Simulation summary

Crystal  Symmetry  System  Functional  Remark  Result
Sr-In compound Sr5In  R32  -  PBEsol  doubtful: the average over energy may be far from the value at the Fermi level itself, and can even change the other way  density of states within about 0.2 eV of the Fermi level 1.248 states/eV per atom
GeSc3Se2  Immm  uniaxial [100] strain of -1.5%  HSE12  -  density of states within about 0.2 eV of the Fermi level 0.237 states/eV per atom; energy relative to the unstrained cell 1.997 meV/atom; uniaxial stress, positive in tension -2.028 GPa
C3Si2Ta  P3m1  uniaxial [0001] strain of -1%  PBEsol  -  density of states within about 0.2 eV of the Fermi level 0.390 states/eV per atom; energy relative to the unstrained cell 1.410 meV/atom; uniaxial stress, positive in tension -4.005 GPa
C2Si2V3W  P3m1  fixed V3WAl2C2 cell  AM05+SOC  -  density of states within about 0.2 eV of the Fermi level 0.818 states/eV per atom